The band of the bend of OH bonded to Si (mixed with the Si-O stretch of OH bonded to Si; motion of the slab's own bonds; the lower in wavenumber of 2 such; 2 modes per cell) at the reacting site after the step O-H* + O-Ru(C5H5)* → (O)2Ru* + CpH (earlier: RuCp2 binds at O-H and loses Cp as CpH) on amorphous SiO₂ surface model (OH coverage = 4.1 nm⁻²) (1.5 nm² per periodic cell) was studied in rev-vdW-DF2 (remark: such values missed their lab check in r2SCAN+rVV10; one small patch, and a learned potential made the glass; the product may have lower forms), where its ω_harm (intensity-weighted mean) equals 851 1/cm.